Hf3Ru2Cu [P4/mmm] by r2SCAN => nearest neighbours (Hf–Ru) 2.79 Å, nearest neighbours (Hf–Cu) 2.80 Å
hexagonal Co1 Mo3 Zr2 [P6<sub>3</sub>/mmc] by r2SCAN => nearest neighbours (Mo–Mo) 2.58 Å, nearest neighbours (Mo–Co) 2.67 Å, nearest neighbours (Zr–Co) 3.05 Å
hexagonal B1 Ir1 Mg1 [P-6m2] by r2SCAN => nearest neighbours (Ir–B) 2.02 Å, nearest neighbours (Mg–Ir) 2.85 Å
trigonal NaU(SO<sub>4</sub>)<sub>2</sub>·H<sub>2</sub>O [P3<sub>2</sub>21] by r2SCAN+U => nearest neighbours (H–O) 0.97 Å, nearest neighbours (S–O) 1.47 Å, nearest neighbours (Na–O) 2.47 Å, nearest neighbours (U–O) 2.51 Å
monoclinic Pa1 S6 Tl5 [C2/m] by r2SCAN+rVV10 => nearest neighbours (Pa–S) 2.66 Å, nearest neighbours (Tl–S) 2.87 Å
rhombohedral Cs2 F12 Mo1 V3 [R-3m] by r2SCAN+U => nearest neighbours (V–F) 2.00 Å, nearest neighbours (Mo–F) 2.06 Å, nearest neighbours (Cs–F) 3.22 Å
Ca2In2Bi3 [C2/m] by r2SCAN+rVV10 => nearest neighbours (In–Bi) 3.02 Å, nearest neighbours (Ca–Bi) 3.20 Å
SrPd4Al8 [I4/mmm] by r2SCAN => nearest neighbours (Pd–Al) 2.61 Å, nearest neighbours (Al–Al) 2.66 Å, nearest neighbours (Sr–Al) 3.12 Å
orthorhombic Al1 Ba3 Ge3 [Imm2] by r2SCAN => nearest neighbours (Al–Ge) 2.54 Å, nearest neighbours (Ge–Ge) 2.60 Å, nearest neighbours (Ba–Ge) 3.45 Å, nearest neighbours (Ba–Al) 3.49 Å
Th3Ga2 [P4/mbm] by r2SCAN => nearest neighbours (Ga–Ga) 2.62 Å, nearest neighbours (Th–Ga) 3.16 Å
Sc3Co [P212121] by r2SCAN => nearest neighbours (Sc–Co) 2.44 Å
tetragonal Fe1 Ga1 Ni2 [P4/mmm] by r2SCAN => nearest neighbours (Ni–Fe) 2.52 Å, nearest neighbours (Ni–Ga) 2.52 Å